{"compound": "Au7Cu5", "space_group": "C2/m", "method": "r²SCAN", "calculated energy gap [eV]": 0.00}
{"compound": "GeIn4S4", "space_group": "Pa-3", "system": "interstitial Al (Al_i)", "method": "a hydrogen-like model (on r²SCAN's band mass)", "remark": "a hydrogen-like estimate", "defect donor level below the conduction band edge [eV]": 0.02}
{"compound": "L12 GeMn3", "method": "r²SCAN", "total magnetic moment per atom [Bohr magnetons per atom]": 0.00, "experimental value": "GeMn3 (D0_22, I4/mmm): saturation moment per atom 0.23 μB (298 K, composition Mn3.4Ge)"}
{"compound": "orthorhombic nickel monogermanide", "system": "(011) slab", "method": "r²SCAN", "DFT-r2SCAN adsorption energy of atomic oxygen [eV]": 0.62, "DFT-r2SCAN adsorption energy of atomic nitrogen [eV]": 1.18, "r2SCAN adsorption energy of N relative to that of O [eV]": 0.558}
{"compound": "Ba2Cu2S3", "space_group": "C2/m", "method": "HSE06", "calculated minimum vertical gap between the valence and conduction bands [eV]": 2.13, "calculated SOC-corrected band gap [eV]": 1.74, "density [g/cm³]": 4.51, "energy above the convex hull of competing phases [meV atom⁻¹]": 50}
{"compound": "TaSb3O7", "space_group": "C2221", "method": "HSE06 with spin-orbit coupling where it matters, over all directions", "electron effective mass m* [mₑ]": 0.70}
{"compound": "NaC6H3O5N2·H2O", "space_group": "C2", "method": "r²SCAN+rVV10", "total magnetic moment per atom [Bohr magnetons per atom]": 0.00}
{"compound": "iron metagermanate clinopyroxene", "space_group": "C2/c", "method": "HSE06", "total magnetic moment per atom [Bohr magnetons per atom]": 0.00}
{"compound": "BaBi2", "space_group": "P2_1/m", "method": "r²SCAN+rVV10", "density [g/cm³]": 8.22, "energy above the convex hull of competing phases [meV atom⁻¹]": -19, "cohesive energy [eV per atom]": 3.26, "DOS at EF [per eV per atom]": 0.12}
{"compound": "Cs8In2O7", "space_group": "P2_1/c", "method": "HSE06", "calculated minimum vertical gap between the valence and conduction bands [eV]": 3.35}
{"compound": "Si2WZr2", "space_group": "P4/mbm", "system": "(001) slab, slab: large", "method": "r²SCAN", "DFT-r2SCAN adsorption energy of atomic sulfur [eV]": -4.27}
{"compound": "Al2Ti", "space_group": "P6_3/mmc", "method": "r²SCAN", "elastic shear modulus [GPa]": 93, "Young's modulus of elasticity [GPa]": 223}